With ωB97M-V//ωB97X-D3(BJ), we obtain for gaseous SnH3(iPr) (name: trihydrido(isopropyl)tin) (remark: the ion is at best metastable) a H 1s share of the extra electron's orbital in the relaxed anion of 42 %, a Sn 5p share of the extra electron's orbital in the relaxed anion of 36 %, a Sn 5s share of the extra electron's orbital in the relaxed anion of 15 %, a share of the extra electron's orbital in the relaxed anion that lies outside the free atoms' occupied shells of 8 % and a root-mean-square radius of the extra electron's orbital in the relaxed anion of 2.3 Å.